Simulation summary

Task: estimate the RPA@r2SCAN result for CrC in #194.
Answer: formation energy from the elements -0.01 eV per atom

Q: What does GLLB-SC give for SiGeSe2S2 in #4 (m/n superlattice, m = 2, n = 2)?
A: The direction-averaged hole mass mh (harmonic mean) is 0.678 mₑ.

Task: estimate the WC result for BaSiGe in #10 (m/n superlattice, m = 1, n = 1).
Answer: density of electronic states g(E) within roughly 0.4 eV on either side of the Fermi level 0.249 states/eV per atom

Task: estimate the DFT-LDA result for LiHg2InSe2S2 in #5 (m/n superlattice, m = 1, n = 1).
Answer: calculated band gap 0.46 eV